First-principles data

Crystal	Space group	Case	Method	Remark	Electron work function [eV]	experimental value
Cu3Sb	-	(100)-oriented film, about 9 Å thick, with Li for the outermost Cu	PBE	-	3.62	-
CuSnO2	P4mm	two-dimensional (2D) nanosheet, 2 layers	r2SCAN+SOC	-	5.18	-
WTaO4	Cmmm	(010) face, 7.1 Å film	PBE	-	5.18	-
PtZrGe2	Pmn2_1	(100) face, 4.1 Å film	r2SCAN	-	4.59	-
RuTiO4	Cmmm	(100) face, 6.4 Å film	WC	-	5.72	-
Ni2PAs	C2/m	(010) surface, 5.2 Å film	RPBE	-	4.54	-
GaTi2	P6_3/mmc	(10-10) face, 11.6 Å film	PBEsol	-	3.92	-
FeB4	Pnnm	(010) face, 5.3 Å film	PBEsol	doubtful	5.94	-
TaC	-	(110) film, about 9 Å thick	r2SCAN	-	3.92	-
TiC	P6_3/mmc	(10-10) face, 9.3 Å film	vdW-DF-cx	-	3.46	TiC (Fm-3m): work function = 3.5 eV
MgBaGe	-	(100)-oriented film, about 12 Å thick, with Ca for the outermost Mg	PBE	-	2.53	-
Hf3S4Se2	-	neutral V(Se) defect in a sheet, 27-atom cell	PBE	doubtful: the k-mesh, or the interpolation on it, may be too coarse	4.82	-
AlB2-type TaB2	P6/mmm	(11-20) surface, 7.7 Å film	rSCAN	-	4.80	TaB2 (P6/mmm): work function = 4.06 eV (extrapolated to 0 K from linear high-temperature dependence)
WSiC2	P3m1	(11-20) surface, 9.3 Å film	PBE	-	4.55	-
CoPtCu	P3m1	(11-20) surface, 6.6 Å film	PBEsol	-	4.84	-
WSSe	-	Bi(Se) defect in a sheet, 14.3% Bi	PBE	doubtful	4.66	-
Pd3P	-	(010)-oriented film, about 7 Å thick, with Au for the outermost Pd	r2SCAN+SOC	-	5.02	-
Sc2InN3	C2/m	(100) surface, 4.7 Å film	LDA	-	4.57	-
TiHf2Se3Te3	Cm	two-dimensional (2D) nanosheet, 1 layer	vdW-DF-C09	-	4.98	-
TaW3	Fm-3m	(110) surface, 6.7 Å film	LDA	-	5.07	-
TiSi	Cmmm	(100) face, 9.1 Å film	LDA	-	4.14	-
Sn2CuAu	-	(010)-oriented film, about 11 Å thick ({0001} on the underlying hexagonal axes), with Pb for the outermost Sn	PBEsol	-	4.20	-
CdPt2Sr2	Immm	(100) face, 6.8 Å film	r2SCAN	-	3.06	-
Cr2BaAs2	I4/mmm	(101) face, 7.8 Å film	PBE	not the ground state	3.95	-